When interstitial O near the interface in model 2 of a-SiO₂ on a-InGaZnO₄ (1.1 Å deep in a-InGaZnO₄ from interface 2, coordination 2 In + 1 Zn (q = +2), 2 In + 1 Zn (q = -2)) is calculated with HISS (remark: one site in one model; a metastable level in HSE06; the glass itself may hold the carrier; the defect moves or rebonds away from this site; not converged with the cell's size; the same calculation in HSE06 missed its lab check), the thermodynamic charge-state transition energy (0/-1) measured from the valence band top of amorphous InGaZnO₄ is 2.71 eV.